{"formula": "Ca₂Pd₆Ga (001)", "sg": "#12", "case": "17.6 Å slab", "xc": "r²SCAN", "E_surf [J/m2]": 1.02}
{"formula": "SrGeP₂", "sg": "#122", "case": "La atom occupying a Sr lattice site, 1-in-8 replacement", "xc": "HSE", "calculated width of the largest electronic gap close to EF [eV]": 1.050, "calculated HOMO-LUMO energy gap ΔEHL [eV]": 0.000}
{"formula": "Tc₂P₃", "case": "thin film exposing the (100) face, thickness ~10 Å, As replacing the outermost P atoms", "xc": "HSE12", "work function φ [eV]": 5.07}
{"formula": "Cs₄HClBr₂", "sg": "#10", "xc": "RS-DDH", "calculated width of the largest electronic gap close to EF [eV]": 5.911, "calculated HOMO-LUMO energy gap ΔEHL [eV]": 5.911}
{"formula": "In4NAs3", "sg": "Amm2", "case": "neutral In-on-As antisite (site 1 of 2), 32-atom cell", "xc": "r²SCAN", "electronic density of states near the Fermi level (within about 0.4 eV) [states/eV per atom]": 0.169}
{"formula": "Zr2NiGe2", "sg": "C2/m", "case": "(010) surface, 7.9 Å film", "xc": "SG4", "electronic density of states near the Fermi level (within about 0.2 eV) [states/eV per atom]": 0.795}
{"formula": "NbCu₂", "sg": "#191", "xc": "HSE12s+SOC", "electronic density of states near the Fermi level (within about 0.2 eV) [states/eV per atom]": 0.225, "avg. Fermi velocity vF [10⁵ m/s]": 6.262}
{"formula": "ordered SnS₁.₅Te₀.₅", "sg": "#12", "case": "free-standing 2D crystal, 2L", "xc": "rev-vdW-DF2", "electron affinity χ [eV]": 5.55}
{"formula": "SrPb₄S₅", "sg": "#71", "xc": "DFT-LDA", "calculated E_gap [eV]": 0.96}
{"formula": "SrCu₂O₂", "sg": "#70", "case": "Se atom occupying a Cu lattice site, 1-in-12 replacement", "xc": "mBEEF", "total magnetization of the cell [μ_B]": 1, "maximum spin magnetic moment on a single atom [μ_B]": 0.285}
{"formula": "ordered Sn₀.₂₅Ge₀.₅Si₀.₂₅C", "sg": "#82", "xc": "HSE", "enthalpy of formation [eV atom⁻¹]": 0.34}
{"formula": "Ti₄NiAl₇ (001)", "sg": "#71", "case": "18.0 Å slab", "xc": "HSE", "work function φ [eV]": 4.29}
{"formula": "SrGaBi", "sg": "#62", "xc": "HISS+SOC", "calculated E_gap [eV]": 0.00}
{"formula": "Ba2TlNbO6", "sg": "R-3", "case": "neutral Tl-on-Ba antisite, 30-atom cell", "xc": "DD-r2SCANH", "remark": "doubtful", "calculated width of the largest electronic gap close to EF [eV]": 1.301}
{"formula": "CaPt₂GaSn (100)", "sg": "#129", "case": "8.5 Å slab", "xc": "r²SCAN", "electronic density of states near the Fermi level (within about 0.2 eV) [states/eV per atom]": 0.514}
{"formula": "HfNi₆Ge₆ (101̄1)", "sg": "#191", "case": "3.8 Å slab", "xc": "GGA-PBEsol", "electronic density of states near the Fermi level (within about 0.2 eV) [states/eV per atom]": 1.088}